First-principles data

compound  case  functional  remark  minimum Co–Co bond length [Å]  largest bonded Co–Co distance [Å]  r(Co_surf–In_ads) [Å]
bare Co(0001)  surface Co atom (bonded to 9 Co, and to In of the adsorbate; level with the adsorbate-free surface's top heavy atom; one of 2 alike) beside reacted InCl3 (split into In (on Co) and 3 × Cl (on Co)), coverage 1.19 per nm²  r2SCAN+rVV10  other products may be lower  2.38  2.46  2.62